- Lu1 Ni1 Si2 (space group Cmcm): DFT (r2SCAN) fraction of incident solar radiation absorbed by a flat surface 46 %, −Re(ε)/Im(ε) at a wavelength of 633 nm 0.00, R(633 nm) 45 %
- Ge1 N2 Sn1 Sr3 (space group P2_1/m): r²SCAN+rVV10 ωp,max 3.73 eV, ratio of the highest to the intermediate plasma energy ħω_p 5.1
- Al4 Ca1 Li1 (space group F-43m): DFT (r2SCAN) a* − b* 13
- Co3 Hf1 (space group Pm-3m): DFT (r2SCAN) degree of spin polarization of the current -45 %, minimum plasma frequency over all directions 4.57 eV, largest principal plasma frequency 4.57 eV, resistivity–MFP product 9.1 10⁻¹⁶ Ω m², ρλ along the best axis 9.1 10⁻¹⁶ Ω m², product of bulk resistivity and mean free path along the least favourable axis 9.1 10⁻¹⁶ Ω m²
- half-Heusler HfIrSb (space group F-43m), temperature: 300, carriers: electrons, doping: 19: DFT (r2SCAN) μe (AMSET, 300 K, second-best axis) 341 cm2/V·s, relative contribution of polar optical phonons to electron scattering in the pure crystal at 300 K 97 %, Fröhlich scattering rate for electrons in the pristine material at 300 K 18.8 per ps, μn from AMSET at 300 K and 10¹⁹ electrons/cm³ 315 cm2/V·s, electrical conductivity at an electron concentration of 10¹⁹ cm⁻³ and 300 K (AMSET) 505 S/cm, ZT at optimal n-type doping (T = 300 K, assumed κL) 0.23
- Al2TeO6 (space group P-31m): hybrid DFT (HSE06) calculated VBM–CBM gap 3.7 eV
- Zr5SnSb3 (space group P63/mcm): DFT (r2SCAN) E_form -0.8 eV atom⁻¹
- Ag1 Br6 In2 Sb1 (space group Fm-3m): r²SCAN+rVV10 m*_DOS,e 0.74 m₀, m*e along the lightest axis 0.29 m₀, m*e along the heaviest axis 0.29 m₀, energy separation to the next conduction band at the CBM 1.09 eV, m*_DOS,h 0.96 m₀, effective hole mass mh* along the direction of smallest mass 0.38 m₀
- ordered K0.5Na0.5TaO3 (space group R3m): hybrid DFT (HSE06) calculated minimum vertical gap between the valence and conduction bands 3.75 eV
- Be1 Br1 I1 (space group Pmm2): rev-vdW-DF2 E_form -0.7 eV atom⁻¹
- Cd1 Hg2 P2 (space group I2_12_12_1): hybrid DFT (HSE06) calculated minimum vertical gap between the valence and conduction bands 3.26 eV, calculated density 3.00 g/cm3
- Pt1 Rh1 (space group P4/mmm): DFT (r2SCAN) E_form 0.0 eV atom⁻¹
- Ag1 Lu1 Pb1 (space group F-43m): isotropic Eliashberg theory in PBEsol Tc (isotropic Migdal–Eliashberg) 0.0 K
- B2 Rh2 Ta1 (space group P3_1): DFT (r2SCAN) spin polarization P of the electric current (P < 0 for minority spin) 0.0 %, minimum plasma frequency over all directions 1.65 eV, largest principal plasma frequency 1.97 eV, resistivity–MFP product 33.2 10⁻¹⁶ Ω m², ρλ along the best axis 28.8 10⁻¹⁶ Ω m², product of bulk resistivity and mean free path along the least favourable axis 35.9 10⁻¹⁶ Ω m²
- O3 P2 S2 (space group C2): r²SCAN+rVV10 net magnetization 0.0 μB/atom
- Ti2Pd3AgIn2 (space group Pn-3m): DFT (r2SCAN) net magnetization 0.0 μB/atom
- Ba1 Cu1 S2 (space group P4/nmm): r²SCAN+rVV10 E_form -1.4 eV atom⁻¹
- ordered Rb0.5K0.5Te (space group P6_3/mmc): r²SCAN+rVV10 calculated VBM–CBM gap 0.9 eV
- Cu5 Sb3 Sn1 (space group Imm2): r²SCAN+rVV10 calculated density 8.23 g/cm3, formation energy with respect to competing phases 78 meV per atom, cohesion energy 3.54 eV atom⁻¹, density of states at the Fermi level 0.38 per eV per atom
- As1 Bi1 Lu2 (space group P6_3/mmc): DFT (r2SCAN) net magnetization 0.0 μB/atom
- Ge1 Hg2 Se4 (space group Pmn2_1): r²SCAN+rVV10 calculated density 6.89 g/cm3, cohesion energy 2.61 eV atom⁻¹ [measured: Ge1 Hg2 Se4 (tetragonal, low-temperature modification, I-4): density 7.09 g/cm³ (direct experimental density, not X-ray)]
- S2 Ta1 Ti1 (space group P-6m2): DFT (r2SCAN) r2SCAN square-wire resistivity ρ (w = 8 nm, T = 300 K) 23.2 μΩ-cm
- Cl1 Cu1 Se2 (space group P2_1/c): r²SCAN+D4 calculated density 4.52 g/cm3, formation energy with respect to competing phases -28 meV per atom
- K2ZrS3 (space group Cmc21), gap: HSE06, wavelength: 589, thickness: 500: r²SCAN+rVV10 calculated Kane parameter Ep for the transition across the lowest direct bandgap 0.48 eV
- Ge1 Sr3 Tl2 (space group Cmcm), wavelength: 633, thickness: 10: DFT (PBE) C*ab 2, fraction of incident solar radiation absorbed by a flat surface 46 %, luminous transmittance in daylight (10 nm film) 28 %, hyperbolic bandwidth 0.25 eV, reflectance difference between polarizations at 633 nm 28 points
- Fe1 H3 Rb1 (space group P6_3/mmc): DFT (r2SCAN) degree of spin polarization of the current 13 %, minimum plasma frequency over all directions 0.29 eV, largest principal plasma frequency 5.01 eV, resistivity–MFP product 24.1 10⁻¹⁶ Ω m², ρλ along the best axis 8.1 10⁻¹⁶ Ω m², root-mean-square Fermi speed ⟨v_F²⟩^(1/2) 3.85 10⁵ m/s
- Br1 H2 O2 Y1 (space group P2_1/m): hybrid DFT (HSE06) calculated VBM–CBM gap 5.2 eV
- H2 Pd5 Sc1 (space group Cmmm): phonons alone in r²SCAN, at 300 K electron λ_mfp (300 K, r2SCAN) 9.2 nm
- W2ReSi2 (space group I4/mmm): DFT (r2SCAN) E_form -0.1 eV atom⁻¹
- Bi1 Cl6 Cs2 Tl1 (space group R-3): r²SCAN+rVV10 E_form -1.7 eV atom⁻¹
- Ir1 P1 Rh1 (space group F-43m): DFT (r2SCAN) fraction of incident solar radiation absorbed by a flat surface 38 %, −Re(ε)/Im(ε) at a wavelength of 633 nm 0.00, R(633 nm) 45 %, luminous transmittance in daylight (10 nm film) 29 %, reflectance difference between polarizations at 633 nm 0 points
- stannite Cu2MnSnSe4 (space group I-42m): DFT (r2SCAN) m*_DOS,e 0.08 m₀, m*e along the lightest axis 0.10 m₀, m*e along the heaviest axis 0.11 m₀, energy separation to the next conduction band at the CBM 1.38 eV, m*_DOS,h 1.65 m₀, effective hole mass mh* along the direction of smallest mass 0.91 m₀